| Crystal | Space group | Case | Functional | Remark | Result |
|---|---|---|---|---|---|
| diamond cubic Si | Fd-3m | Tl on Si's site, charge 0, spin 1/2, about C3v symmetry, nucleus: Si with 4 Si at 2.33 to 2.36 Å, 2.33 Å from the atom with the most spin, mean of 3 alike | DD-PBE0 on HSE06 geometries | probably depends on the cell's size; the isotropic part lacks core polarization | isotropic ²⁹Si hyperfine coupling a 3.32 MHz; axial ²⁹Si hyperfine coupling b (A∥ = a + 2b) -2.39 MHz |
| wurtzite ZnO | P63mc | interstitial N, charge +2, spin 1/2, about Cs symmetry, nucleus: Zn with 4 O at 1.93 to 2.15 Å, 2.88 Å from the atom with the most spin, mean of 2 alike | PBEsol on HSE06 geometries | this charge is never the stable one; the isotropic part lacks core polarization | isotropic ⁶⁷Zn hyperfine coupling a 11.1 MHz; axial ⁶⁷Zn hyperfine coupling b (A∥ = a + 2b) 1.37 MHz |
| the reaction Mo(C6H6)(NH2)* → Mo(C6H6)* + NH2* on Mo/N-terminated β-Mo2N(001) | - | - | optB88-vdW//rev-vdW-DF2 | the same calculation in rev-vdW-DF2 missed its lab check | activation barrier from the adsorbed reactant 0.68 eV |
| amorphous In-Zn mixed oxide with a molar In-to-Zn ratio of 1:3 | - | Zn atom (bonded to 4 O; 3.93 Å from the defect) at an O vacancy (charge 0; the missing O was bonded to 1 In and 3 Zn; nearest metals Zn at 1.8 Å, Zn at 1.8 Å, Zn at 1.8 Å, In at 2.2 Å and Zn at 3.1 Å) | r2SCAN | such values missed their lab check; a learned potential made the glass; includes a lasting rearrangement of the glass | quadrupole coupling C_Q of ⁶⁷Zn 19.9 MHz; field-gradient asymmetry η 0.83 |
| gas-phase reaction TaF4(OiPr) → TaHF4 + Me2CO | - | - | PBE0-D3(BJ)//ωB97M-V | not checked against measurements; the saddle lies below the separated products | activation enthalpy at 298 K (one step) 164.2 kJ/mol |
| hcp Ru(0001) / 7 atomic planes of Ta-terminated rock-salt TaN(111) / 3 atomic planes of hcp Ru(0001) / fcc Cu(111) junction | - | listed from the bottom up, matched at 12:9:12:13 surface cells, strained by up to 1.4%, each crystal's close-packed rows turned from the last one's by 30° then 30° then 16° | r2SCAN + Landauer transport | this method missed its lab check on sharp joins of pure metals; an idealized interface; a lower structure may exist | specific resistance 2.13 fΩ m²; mean electron reflection probability (incident from the lower Ru) 79.8 %; mean electron reflection probability (incident from the upper Cu) 68.6 %; Landauer conductance per area 0.3489 ×10¹⁵ S/m² |
| rocksalt-structured GaN with 4.17% of its cation sites taken by Zn and 4.17% by Hf | - | fully relaxed Ga44Zn2Hf2N48 supercell, one special quasi-random structure | r2SCAN+rVV10 | this method missed its lab check | energy relative to the wurtzite phase 796.6 meV per formula unit |
| zinc-blende Si0.5Ge0.5 | - | pair made of a silicon vacancy defect and a boron-on-silicon substitution (Vac_Si–B_Si), an ordered alloy, charge -1, spin 1, about Cs symmetry, nucleus: Si with 4 Ge at 2.40 to 2.41 Å, 9.67 Å from the atom with the most spin, mean of 2 alike | HSE06 | the isotropic part lacks core polarization | isotropic ²⁹Si hyperfine coupling a -5.43 MHz; axial ²⁹Si hyperfine coupling b (A∥ = a + 2b) -1.16 MHz |
| 6-atom antimony cluster on the (110) surface of tantalum | - | lowest-lying isomer found, unreacted with the support | PBEsol | the same calculation in r2SCAN+rVV10 missed its lab check | binding energy per atom against isolated adatoms (positive if bound) 0.01 eV; energy to detach one atom as an isolated adatom -0.18 eV; binding energy per atom against free atoms (positive if bound) 4.82 eV; energy to split into adsorbed clusters of 4 and 2 atoms -0.09 eV; energy to split into adsorbed clusters of 3 and 3 atoms -0.13 eV |
| the reaction Al(CH3)3* → Al(CH3)2* + CH3* on Al-terminated θ-CuAl2(001) precovered with 21.9 Cu per nm² | - | 1.46 nm² cell | harmonic transition-state theory on RPBE//rev-vdW-DF2 | the surface itself rearranges; the layer rearranges into a lower form than its reference; an adsorbed state may be short-lived; the layer has a lower arrangement that the search missed; the barrier may be too high, as the path starts above the reactants' lowest state; counts from the reactant's rearranged layer; the top may be too high, as its layer is in a higher form than the reactant's; the layer is metastable | log10 of the forward rate constant in s⁻¹ (200 °C) 4.5; log10 of the forward rate constant in s⁻¹ (300 °C) 5.9; log10 of the forward rate constant in s⁻¹ (400 °C) 7.0 |
| trimethylsilylated α-cristobalite SiO2(101) (2.4 OSiMe3/nm², 2.4 OH/nm²) | - | F atom (bonded to C of the surface; accepting an H bond from O) of reacted F2 (split into F (on Si) and CH3F (with CH3 from the slab, with no bond to the surface)), coverage 0.61 × 10¹⁴ cm⁻² | HSE06 ΔSCF on r2SCAN+rVV10 geometries | its lab check passed, but had no case like this; one of several forms of this termination; other products may be lower | core-level F 1s binding energy (from the vacuum level of the adsorbate-free surface, calibrated to one measured line) 691.61 eV |
| the reaction SiHOC(CH3)(CHC(CH3)(O))* → acac* + SiH* on Co(0001) | - | acac: acetylacetonate | RPBE//rev-vdW-DF2 | - | activation barrier from the adsorbed reactant 0.76 eV |